Within TM, Hf4PtCu [P4/mmm] is found to have a DOS within ~0.2 eV of E_F of 0.590 states/eV per atom.

ordered Mg0.25Hg0.75Se0.25Te0.75 [R3m] (under biaxial strain of -1.6% in the (0001) plane) was studied in r2SCAN meta-GGA, where its lowest ω_opt(Γ) (< 0 if imaginary) equals 15.41 cm-1.

Within DFT-LDA, Sc2Se2Te [Immm] is found to have a bulk modulus B_0 of 51 GPa.

Within MACE-MPA-0 (machine-learned potential), Cs2NaAuO [P4/mmm] (remark: without LO-TO splitting) is found to have a maximum zone-center phonon frequency (no LO-TO splitting) of 431 cm-1.

ordered Ga0.4Al0.6P0.8As0.2 [Imm2] (under biaxial strain of -1.2% in the (010) plane) was studied in DFT (PBEsol) (remark: without LO-TO splitting), where its maximum zone-center phonon frequency (no LO-TO splitting) equals 462 cm-1.

Nb5Mo [Cmmm] (ε = -3.6% along [010], all other strain components zero) was studied in HSE06 hybrid DFT (remark: doubtful: differences from other cells or methods may come from unequal k-meshes, smearings or other settings; without LO-TO splitting), where its maximum zone-center phonon frequency (no LO-TO splitting) equals 258 cm-1.

Within PBEsol+SOC, LaCoPtAs2 [I-4m2] is found to have a DOS within ~0.4 eV of E_F of 0.683 states/eV per atom, a maximum local spin moment of 1.097 Bohr magnetons and a max. abs. orbital moment on a single atom of 0.049 Bohr magnetons.

Within r²SCAN+rVV10, LaNiAuGa [R3m] is found to have a DOS within ~0.2 eV of E_F of 0.585 states/eV per atom and an average Fermi velocity of 4.804 10⁵ m/s.

Within CHGNet 0.3.0 (machine-learned potential), Ti3MoCuNi [I4/mmm] (under biaxial strain of +2% in the (110) plane) is found to have a lowest ω_opt(Γ) (< 0 if imaginary) of -42.98 cm-1.

V6RhGa [Pm-3] was studied in PET-OMat-S (machine-learned potential), where its lowest ω_opt(Γ) (< 0 if imaginary) equals 132.6 cm-1.

ordered In0.2Ga0.8As0.6Sb0.4 [R3m] was studied in OFR2, where its DOS within ~0.2 eV of E_F equals 0.025 states/eV per atom.

Within r2SCAN meta-GGA, chalcopyrite copper gallium diselenide [I-42d] (under biaxial strain of +0.5% in the (100) plane) is found to have a calculated band-gap energy of 0.55 eV. In the lab, unstrained CuGaSe2 (chalcopyrite, I-42d) shows a band gap of 1.7 eV (direct).

Within DFT (PBEsol), Sc2NS [R-3m] (remark: without LO-TO splitting) is found to have a maximum zone-center phonon frequency (no LO-TO splitting) of 452 cm-1.

Ca2Ni3As [R-3m] was studied in HSE06 hybrid DFT, where its DOS within ~0.2 eV of E_F equals 0.468 states/eV per atom.

Within AM05, SrIr2As2 [I4/mmm] is found to have a formation energy per atom of -0.59 eV atom⁻¹.

BaSrCdMoO6 [F-43m] (on the lattice of BaSrZnMoO6) was studied in HSE06 hybrid DFT, where its lowest ω_opt(Γ) (< 0 if imaginary) equals -183.4 cm-1.